Simulation summary

According to PBEsol, Ti3CrC4 (R-3m, no. 166) has a cell parameter a of 2.986 Å and a length of lattice vector c of 29.24 Å.
According to HSE06, a (110) film of Zr2Al3 (roughly 9 Å in thickness, a {210} face of the cubic parent, outermost aluminum substituted with zinc) has a density of electronic states g(E) within roughly 0.2 eV on either side of the Fermi level of 0.545 states/eV per atom.
At the HSE06 level, a sheet of In2Ga4Te5Se (remark: doubtful) shows an E_vac − E_CBM of 3.41 eV.
At the HSE06 level, Cs2HfBrCl4I (I4mm, no. 107) shows a formation energy per atom of -2.01 eV/atom.
According to r2SCAN, the (010) surface of SrMg5In6 (Cmmm) (21.2 Å film) has a work function Φ of 3.81 eV.
According to r2SCAN, the point defect Hg_Au in Sr2Pt3AuSi4 (P-4m2, no. 115) (1 of 4 replaced) has a density of electronic states g(E) within roughly 0.4 eV on either side of the Fermi level of 0.389 states/eV per atom.
According to HSEsol, NbPd3Zn2 (110) (P4/mmm, no. 123) (film thickness 8.0 Å) (remark: doubtful: it includes the strain energy of another functional's geometry) has a surface energy γ of 1.94 J m⁻².
At the r2SCAN level, the (110) surface of MgScCu2 (Fm-3m) (6.7 Å film) shows a ⟨dNN⟩ of 2.661 Å, a height difference between the highest and lowest nuclei in the film of 4.463 Å and a shortest interatomic contact of 2.598 Å.
According to r2SCAN, the point defect Mn_Mg in Mg4LaZn8 (C2/m, no. 12) (1 of 8 replaced) has a ΔE_sub of 0.23 eV.
At the r2SCAN+rVV10 level, the (010) surface of HfCoSi (Pnma) (9.5 Å film) shows a calculated energy band gap of 0.00 eV.
At the optB88-vdW level, the point defect Pb_Al in BaZn3Al4 (P4/mmm, no. 123) (1 of 16 replaced) (remark: doubtful: it includes the strain energy of another functional's geometry) shows a ΔE_sub of 0.60 eV.
At the PBEsol level, LaNb2O6 (C2/m, no. 12) shows a cell volume per atom of 14.0 Å3/atom.